Calculated properties

PBEsol+U run on NaEuAsS4 [Ama2] finished: peak electromechanical coupling k² of the shear thickness mode = 11.7 %, maximum clamped-film piezoelectric constant e31,f = 0.62 C/m2, (e31,f²/ε)_max = 4.0 GPa
DFT-r2SCAN run on IrPTe [P2_13, No. 198] finished: peak electromechanical coupling k² of the shear thickness mode = 0.2 %, maximum clamped-film piezoelectric constant e31,f = 0.20 C/m2, (e31,f²/ε)_max = 0.2 GPa
DFT-r2SCAN run on WMg2CaO6 [R3, No. 146] finished: peak electromechanical coupling k² of the shear thickness mode = 5.6 %, maximum clamped-film piezoelectric constant e31,f = 0.96 C/m2, (e31,f²/ε)_max = 7.3 GPa
r2SCAN+rVV10 and r2SCAN run on CaAs2S4 [P1] finished: peak electromechanical coupling k² of the shear thickness mode = 5.2 %, maximum clamped-film piezoelectric constant e31,f = 1.22 C/m2, (e31,f²/ε)_max = 4.5 GPa
r2SCAN+rVV10 and r2SCAN run on InYSeS [P-6m2, No. 187] finished: peak electromechanical coupling k² of the shear thickness mode = 0.4 %, maximum clamped-film piezoelectric constant e31,f = 0.20 C/m2, (e31,f²/ε)_max = 0.18 GPa
r2SCAN+rVV10 and r2SCAN run on Ba2BiInSe5 [Cmc21] finished: peak electromechanical coupling k² of the shear thickness mode = 1.7 %, maximum clamped-film piezoelectric constant e31,f = 0.39 C/m2, (e31,f²/ε)_max = 1.1 GPa
DFT-r2SCAN run on berlinite (aluminum phosphate) finished: peak electromechanical coupling k² of the shear thickness mode = 2.4 %, maximum clamped-film piezoelectric constant e31,f = 0.19 C/m2, (e31,f²/ε)_max = 0.9 GPa
r2SCAN+U and HSE06 run on MnGeTeO6 [P312, No. 149] finished: peak electromechanical coupling k² of the shear thickness mode = 0.0 %, maximum clamped-film piezoelectric constant e31,f = 0.09 C/m2, (e31,f²/ε)_max = 0.08 GPa
DFT-r2SCAN run on NaSiBO4 [P6_3, No. 173] finished: peak electromechanical coupling k² of the shear thickness mode = 1.2 %, maximum clamped-film piezoelectric constant e31,f = 0.26 C/m2, (e31,f²/ε)_max = 1.2 GPa
DFT-r2SCAN run on SrBaGeO4 [P2_12_12_1, No. 19] finished: peak electromechanical coupling k² of the shear thickness mode = 0.1 %, maximum clamped-film piezoelectric constant e31,f = 0.15 C/m2, (e31,f²/ε)_max = 0.15 GPa
DFT-r2SCAN run on Al8SiO14 [Pmc21] finished: peak electromechanical coupling k² of the shear thickness mode = 0.7 %, maximum clamped-film piezoelectric constant e31,f = 0.16 C/m2, (e31,f²/ε)_max = 0.48 GPa
DFT-r2SCAN run on Ga5CuS8 [C2, No. 5] finished: peak electromechanical coupling k² of the shear thickness mode = 0.2 %, maximum clamped-film piezoelectric constant e31,f = 0.12 C/m2, (e31,f²/ε)_max = 0.16 GPa